Interstitial Au diffusion in zincblende ZnS (space group F-43m) (path: the lowest for long-range travel, charge +1) was studied in DFT (PBEsol) (remark: not checked against measurements), where its lowest principal component of the activation elastic dipole tensor, transition state minus the orientation average of the ground state (positive if the crystal expands) equals -6.1 eV, its intermediate principal value of the saddle-point elastic dipole tensor relative to the orientation-averaged ground state (positive = expansive) equals -3.3 eV and its highest principal value of the activation elastic dipole tensor (saddle point minus orientation-averaged ground state, positive for expansion) equals 2.1 eV. Interstitial In diffusion in rhombohedral AlLaO3 (space group R-3c) (path: the lowest for long-range travel within one plane, charge +1) was studied in hybrid DFT (HSE06) (remark: rough, as the host's stress is far from linear; depends on the cell's size; a rival form or path lies close; not checked against measurements), where its lowest principal component of the activation elastic dipole tensor, transition state minus the orientation average of the ground state (positive if the crystal expands) equals -9.6 eV, its intermediate principal value of the saddle-point elastic dipole tensor relative to the orientation-averaged ground state (positive = expansive) equals -0.3 eV and its highest principal value of the activation elastic dipole tensor (saddle point minus orientation-averaged ground state, positive for expansion) equals 31.5 eV.